orthorhombic sodium peroxide(100) (Immm), film thickness 12.5 Å | rev-vdW-DF2 | valence band maximum below the vacuum level 3.28 eV
cubic HfFePtAl (F-43m) | HSE06 | net magnetic moment μ 0.27 μ_B/atom
tetragonal TiNbGe(100) (P4/nmm), film thickness 10.8 Å | HISS | vacuum work function 3.96 eV
monoclinic Ta₅Cu(110) (C2/m), film thickness 6.4 Å | HSE06 | electronic DOS in a window of about ±0.2 eV centered on the Fermi energy 0.731 states/eV per atom
Sr4TeS3 (Pm-3m) | GLLB-SC | CBM effective mass 0.42 m_e
cubic Ba₆TiO₈ (Fm-3m) | r2SCAN | V/N 20.1 Å^3/atom
pyrite-type rhodium dioxide(110), film thickness 10.2 Å | r2SCAN+D3(BJ)-ATM | electronic DOS in a window of about ±0.2 eV centered on the Fermi energy 0.722 states/eV per atom
tetragonal LaYP₂ (P4/mmm), V_P[0] (next to 2 La and 4 Y), 32 atoms per supercell, pure elements as reference | PBEsol | formation energy 2.96 eV